PBEsol on r2SCAN+rVV10 geometries gives a free-standing ($\bar{1}$11) slab of monoclinic (P21/c) ZrO$_{2}$ with 6 cation layers (2×1 cell, bare, 2 Y and 1 V_O per 89 Å² cell with Y substituted for Zr, dopants in the outermost cation layer) (remark: the same calculation in r2SCAN+rVV10 missed its lab check) an energy of segregation from the film centre (negative if exothermic) of -1.028 eV per Y.